Task: estimate the PET-OMAD-S (machine-learned potential) result for AlIn<sub>2</sub>YN<sub>4</sub> (space group Pmm2, No. 25).
Answer: Debye temperature from elastic wave velocities 390.4 K

Task: estimate the vdW-DF-cx result for Ga<sub>2</sub>InScN<sub>4</sub> (space group C2/m, No. 12) (remark: doubtful: it includes the strain energy of another functional's geometry).
Answer: heat of formation -0.76 eV per atom

Task: estimate the DFT-PBEsol result for IrPtGe4 (space group P4/mmm).
Answer: mean density of states in a window of roughly ±0.2 eV centred on E<sub>F</sub> 0.242 states/eV per atom, VRH shear modulus G 29.40 GPa, E<sub>VRH</sub> 82.71 GPa, elastic tensor component C<sub>11</sub> 196.4 GPa, elastic tensor component C<sub>12</sub> 118.6 GPa and elastic tensor component C<sub>13</sub> 130.4 GPa

Q: What does DFT-PBEsol give for Pb2Cd2S3Te (space group Pm) (+1.5% uniaxial strain along [010])?
A: The V/N is 29.4 Å³ per atom.

Task: estimate the DFT (r2SCAN) result for IrRu3 (space group P63/mmc) (remark: doubtful).
Answer: mean density of states in a window of roughly ±0.2 eV centred on E<sub>F</sub> 0.829 states/eV per atom

Q: What does DFT (r2SCAN) give for Zn<sub>2</sub>AgAu<sub>2</sub>Ba (space group P-3m1, No. 164)?
A: The ρ(300 K) is 15.7 μΩ·cm.

Q: What does DFT-PBEsol give for NiRu<sub>3</sub>Y<sub>2</sub> (space group R-3m, No. 166)?
A: The calculated band gap is 0.00 eV.

Q: What does r2SCAN+rVV10 give for ordered TlI<sub>0.5</sub>Cl<sub>0.5</sub> (space group Amm2, No. 38) ((001)-plane biaxial strain: +1%)?
A: The V/N is 35.0 Å³ per atom.

Q: What does PET-OMat-S (machine-learned potential) give for Zr2VC3 (space group I4/mmm) (remark: without LO-TO splitting)?
A: The highest optical phonon frequency at Γ is 734 cm⁻¹.

Task: estimate the DFT (r2SCAN) result for MnNi7 (space group Fm-3m) (-0.75% biaxial strain in the (001) plane).
Answer: magnetic moment 1.05 μB per atom

Q: What does DFT-PBEsol give for Li3AgSr4As4 (space group I-42m)?
A: The heat of formation is -0.97 eV per atom.

Q: What does DFT (r2SCAN) give for VMoSi3Ge (space group Cm) (+3% biaxial strain in the (100) plane)?
A: The V/N is 14.1 Å³ per atom.